Relaxed structures from a DFT study of Si on La's site next to Y on La's site in La2O3 (P-3m1)

They can include metastable forms and reference structures, such as a clean host or a free molecule. Learned potentials proposed many of the starting structures, and made any amorphous part.

A periodic cell (La46O72SiY, charge +1), relaxed in HSE06:
120
Lattice="0 13.5758 0 11.757 -6.7879 0 0 -6.7879 -12.2783" pbc="T T T"
Si 1.96 -5.69 -11.561
O 5.903 -7.964 -11.459
O 9.773 -1.177 -11.459
O 9.831 -7.94 -11.378
O 7.809 -4.557 -11.397
O 11.747 -4.433 -11.37
O 5.846 -1.152 -11.378
O 1.96 -1.044 -11.437
O 7.867 2.231 -11.397
O 3.93 2.355 -11.37
O 0.568 -4.835 -11.325
O 3.352 -4.835 -11.325
O 1.96 6.353 -10.999
La 7.848 -9.074 -10.76
La 7.828 -2.286 -10.76
La 5.811 -5.712 -10.693
La 9.802 -5.653 -10.74
La 0.092 -2.312 -10.703
La 3.828 -2.312 -10.703
La 5.874 1.135 -10.74
La 9.865 1.076 -10.693
La 1.96 1.199 -10.747
La 0.034 4.68 -10.702
La 3.886 4.68 -10.702
O 9.976 -10.324 -9.341
O 5.7 -3.536 -9.341
O 1.96 3.627 -9.336
O 7.799 -6.779 -9.227
O 11.734 -6.776 -9.233
O 9.752 -3.385 -9.193
O 1.96 -3 -9.172
O 3.942 0.012 -9.233
O 7.878 0.009 -9.227
O 5.924 3.404 -9.194
O 4.326 -6.92 -9.112
O 11.35 -0.132 -9.112
La 9.832 -7.891 -7.699
La 3.926 -4.552 -7.73
La 7.817 -4.533 -7.678
La 11.709 -4.486 -7.71
La 1.96 -1.107 -7.734
La 5.844 -1.103 -7.699
La 9.755 -1.126 -7.672
La 11.751 2.236 -7.729
La 3.967 2.302 -7.71
La 7.86 2.254 -7.678
La 1.96 5.667 -7.745
La 5.922 5.662 -7.672
O 1.96 1.245 -7.132
O 1.96 7.909 -7.097
O 11.718 -9.076 -7.048
O 9.77 -5.641 -7.034
O 3.958 -2.288 -7.048
O 7.739 -2.294 -7.031
O 5.906 1.147 -7.034
O 0.01 4.531 -7.021
O 3.91 4.531 -7.021
O 7.937 4.494 -7.032
O 5.886 -5.621 -6.945
O 9.791 1.167 -6.946
O 11.735 -4.527 -5.263
O 1.96 -1.107 -5.34
O 3.941 2.261 -5.263
O 1.96 5.656 -5.276
O 9.813 -7.884 -5.248
O 3.885 -4.552 -5.221
O 7.824 -4.504 -5.18
O 5.863 -1.096 -5.249
O 9.755 -1.136 -5.179
O 7.852 2.284 -5.18
O 5.921 5.652 -5.179
O 0.034 9.024 -5.221
La 1.96 1.129 -4.682
La 5.854 -5.649 -4.56
La 9.776 -5.639 -4.595
La 0.02 -2.257 -4.637
La 3.9 -2.257 -4.637
La 11.751 -2.254 -4.614
La 7.784 -2.239 -4.576
La 5.9 1.149 -4.596
La 9.822 1.138 -4.56
La 3.926 4.534 -4.614
La 7.892 4.549 -4.576
La 1.96 7.87 -4.605
O 0.153 -0.051 -3.083
O 3.767 -0.051 -3.083
O 1.96 3.316 -3.05
O 9.888 -3.456 -3.016
O 5.773 -3.316 -3.014
O 7.741 0.018 -3.015
O 5.789 3.332 -3.016
O 9.904 3.472 -3.014
O 0.044 6.706 -3.047
O 3.875 6.706 -3.047
O 7.935 6.806 -3.015
O 1.96 10.427 -3.05
Y 1.959 -1.174 -1.819
La 0.019 2.248 -1.68
La 3.9 2.248 -1.68
La 5.841 -1.139 -1.551
La 9.836 5.649 -1.551
La 7.884 -4.564 -1.521
La 9.838 -1.157 -1.516
La 7.792 2.224 -1.521
La 5.838 5.631 -1.516
La 1.96 5.689 -1.546
La 0.001 9.161 -1.499
La 3.918 9.162 -1.499
O 7.852 -2.28 -0.922
O 1.96 0.929 -0.945
O 9.821 1.14 -0.909
O 7.824 4.508 -0.922
O 5.855 7.928 -0.909
O 1.96 7.997 -0.917
O 9.906 -5.631 -0.85
O 3.71 -2.115 -0.82
O 5.77 1.157 -0.85
O 0.026 4.418 -0.831
O 3.893 4.418 -0.831
O 0.209 11.461 -0.82

A periodic cell (La46O72SiY, charge +1), relaxed in DD-r2SCAN (22.5% exact exchange):
120
Lattice="0 13.59 0 11.7693 -6.795 0 0 -6.795 -12.2225" pbc="T T T"
Si 1.961 -5.699 -11.509
O 5.903 -7.965 -11.41
O 9.789 -1.17 -11.41
O 1.961 -1.058 -11.385
O 9.842 -7.947 -11.328
O 0.574 -4.847 -11.274
O 3.349 -4.847 -11.273
O 7.815 -4.56 -11.346
O 11.76 -4.441 -11.322
O 5.85 -1.152 -11.328
O 7.877 2.235 -11.346
O 3.933 2.354 -11.322
O 1.961 6.361 -10.956
La 7.853 -9.079 -10.708
La 5.814 -5.714 -10.651
La 9.812 -5.657 -10.694
La 0.087 -2.316 -10.659
La 3.836 -2.315 -10.659
La 7.839 -2.284 -10.708
La 5.88 1.138 -10.694
La 9.878 1.081 -10.651
La 1.961 1.193 -10.693
La 0.032 4.678 -10.655
La 3.891 4.678 -10.655
O 9.969 -10.32 -9.3
O 5.723 -3.525 -9.3
O 1.961 3.609 -9.293
O 7.8 -6.788 -9.196
O 11.756 -6.791 -9.205
O 9.777 -3.375 -9.17
O 3.936 0.004 -9.205
O 7.892 0.007 -9.196
O 5.915 3.42 -9.17
O 4.305 -6.917 -9.064
O 1.961 -3.036 -9.118
O 11.387 -0.122 -9.065
La 9.839 -7.904 -7.681
La 3.919 -4.558 -7.711
La 7.819 -4.537 -7.658
La 11.727 -4.487 -7.692
La 1.961 -1.111 -7.71
La 5.853 -1.109 -7.681
La 3.965 2.308 -7.692
La 7.873 2.257 -7.658
La 1.961 5.687 -7.73
La 0.004 9.032 -7.711
La 9.769 -1.125 -7.642
La 5.923 5.67 -7.642
O 1.961 1.242 -7.108
O 1.961 7.92 -7.059
O 11.728 -9.082 -7.027
O 9.782 -5.646 -7.023
O 3.964 -2.287 -7.027
O 7.753 -2.295 -7.011
O 5.91 1.149 -7.023
O 0.014 4.536 -6.999
O 3.909 4.536 -6.999
O 7.939 4.5 -7.011
O 5.891 -5.624 -6.926
O 9.801 1.171 -6.926
O 1.961 -1.111 -5.316
O 9.82 -7.893 -5.227
O 3.89 -4.552 -5.2
O 7.835 -4.51 -5.165
O 11.748 -4.531 -5.239
O 5.873 -1.098 -5.227
O 9.771 -1.135 -5.158
O 3.944 2.264 -5.239
O 7.857 2.285 -5.165
O 1.961 5.669 -5.248
O 5.922 5.66 -5.158
O 0.033 9.038 -5.2
La 1.961 1.128 -4.664
La 9.786 -5.645 -4.583
La 0.016 -2.26 -4.621
La 3.907 -2.26 -4.621
La 11.767 -2.254 -4.596
La 7.8 -2.244 -4.554
La 5.906 1.15 -4.583
La 3.925 4.541 -4.596
La 7.892 4.551 -4.554
La 1.961 7.888 -4.577
La 5.86 -5.652 -4.538
La 9.832 1.143 -4.538
O 0.152 -0.052 -3.071
O 3.771 -0.052 -3.071
O 9.883 -3.45 -3.014
O 5.792 -3.327 -3.009
O 7.761 0.017 -3.008
O 1.961 3.327 -3.044
O 5.809 3.345 -3.014
O 9.901 3.468 -3.008
O 0.039 6.729 -3.031
O 3.884 6.729 -3.031
O 7.931 6.812 -3.008
O 1.961 10.425 -3.038
Y 1.961 -1.175 -1.81
La 0.02 2.247 -1.684
La 3.903 2.247 -1.684
La 5.844 -1.138 -1.557
La 9.849 5.657 -1.557
La 7.888 -4.562 -1.529
La 9.843 -1.154 -1.525
La 7.804 2.233 -1.529
La 5.85 5.641 -1.525
La 1.961 5.69 -1.549
La 0.004 9.162 -1.507
La 3.918 9.162 -1.507
O 9.917 -5.634 -0.86
O 7.854 -2.278 -0.926
O 1.961 0.93 -0.944
O 9.83 1.143 -0.913
O 5.775 1.162 -0.86
O 7.838 4.517 -0.926
O 5.862 7.938 -0.913
O 1.961 7.996 -0.919
O 3.713 -2.119 -0.827
O 0.023 4.419 -0.84
O 3.9 4.419 -0.84
O 0.21 11.471 -0.827

A periodic cell (La46O72SiY, charge +1), relaxed in r2SCAN:
120
Lattice="0 13.632 0 11.8057 -6.816 0 0 -6.816 -12.2535" pbc="T T T"
Si 1.967 -5.716 -11.528
O 5.921 -7.99 -11.439
O 9.872 -7.972 -11.358
O 7.84 -4.576 -11.378
O 11.795 -4.454 -11.351
O 5.869 -1.156 -11.358
O 9.819 -1.174 -11.439
O 1.967 -1.061 -11.413
O 7.901 2.24 -11.378
O 3.946 2.362 -11.351
O 0.572 -4.858 -11.291
O 3.363 -4.858 -11.291
O 1.968 6.379 -10.967
La 7.878 -9.109 -10.735
La 5.832 -5.731 -10.677
La 9.842 -5.676 -10.72
La 0.087 -2.324 -10.685
La 3.848 -2.324 -10.685
La 7.862 -2.293 -10.735
La 5.899 1.14 -10.72
La 9.909 1.085 -10.677
La 1.967 1.199 -10.719
La 0.031 4.692 -10.68
La 3.904 4.692 -10.68
O 9.996 -10.353 -9.324
O 5.744 -3.537 -9.324
O 1.967 3.618 -9.319
O 7.825 -6.809 -9.218
O 11.791 -6.81 -9.228
O 9.804 -3.385 -9.192
O 3.95 0.006 -9.228
O 7.916 0.007 -9.218
O 5.936 3.431 -9.192
O 4.324 -6.936 -9.087
O 1.968 -3.042 -9.143
O 11.416 -0.12 -9.087
La 1.968 5.704 -7.753
La 9.869 -7.928 -7.703
La 3.932 -4.572 -7.734
La 7.844 -4.551 -7.679
La 11.763 -4.501 -7.714
La 1.968 -1.113 -7.733
La 5.871 -1.112 -7.703
La 9.797 -1.128 -7.664
La 3.978 2.315 -7.714
La 7.897 2.265 -7.679
La 5.944 5.688 -7.664
La 0.003 9.06 -7.734
O 1.968 1.247 -7.128
O 1.968 7.944 -7.082
O 11.764 -9.112 -7.048
O 9.812 -5.663 -7.04
O 3.977 -2.296 -7.048
O 7.776 -2.302 -7.026
O 5.929 1.153 -7.04
O 7.964 4.514 -7.026
O 0.015 4.551 -7.02
O 3.92 4.551 -7.02
O 5.91 -5.64 -6.942
O 9.831 1.176 -6.942
O 11.784 -4.544 -5.254
O 1.968 -1.114 -5.333
O 3.957 2.272 -5.254
O 1.968 5.686 -5.265
O 9.851 -7.917 -5.241
O 3.902 -4.567 -5.215
O 7.859 -4.524 -5.175
O 5.89 -1.101 -5.241
O 9.8 -1.138 -5.17
O 7.882 2.292 -5.175
O 5.941 5.678 -5.17
O 0.033 9.065 -5.215
La 1.968 1.131 -4.675
La 9.817 -5.663 -4.592
La 0.017 -2.267 -4.632
La 3.918 -2.267 -4.632
La 7.823 -2.25 -4.563
La 11.803 -2.261 -4.607
La 5.924 1.153 -4.592
La 3.938 4.555 -4.607
La 7.918 4.566 -4.563
La 1.968 7.912 -4.588
La 5.878 -5.669 -4.548
La 9.863 1.147 -4.548
O 0.155 -0.052 -3.081
O 3.78 -0.052 -3.081
O 9.915 -3.46 -3.021
O 5.805 -3.336 -3.015
O 7.783 0.016 -3.015
O 1.967 3.336 -3.05
O 5.825 3.356 -3.021
O 9.935 3.48 -3.015
O 0.042 6.748 -3.041
O 3.893 6.748 -3.041
O 7.958 6.832 -3.015
O 1.967 10.46 -3.048
Y 1.967 -1.179 -1.814
La 0.022 2.255 -1.689
La 3.913 2.255 -1.689
La 5.862 -1.143 -1.562
La 1.967 5.708 -1.555
La 9.879 5.673 -1.562
La 7.913 -4.578 -1.536
La 9.873 -1.16 -1.532
La 7.828 2.238 -1.536
La 5.867 5.656 -1.532
La 0.003 9.192 -1.513
La 3.932 9.192 -1.513
O 9.949 -5.652 -0.864
O 7.879 -2.286 -0.929
O 1.968 0.931 -0.941
O 9.861 1.146 -0.917
O 5.792 1.164 -0.864
O 7.862 4.53 -0.929
O 1.967 8.023 -0.921
O 5.88 7.962 -0.917
O 3.725 -2.125 -0.826
O 0.024 4.434 -0.842
O 3.911 4.434 -0.842
O 0.21 11.507 -0.826
